{"formula": "TlLiSiO4", "sg": "Pnma, No. 62", "xc": "HSE06", "calculated least direct gap [eV]": 3.25, "calculated band gap with spin-orbit coupling [eV]": 3.08}
{"formula": "Na2HfO3 (sodium hafnate)", "sg": "C2/m, No. 12", "case": "(10-1) facet", "xc": "r2SCAN+rVV10", "ionization energy [eV]": 5.22}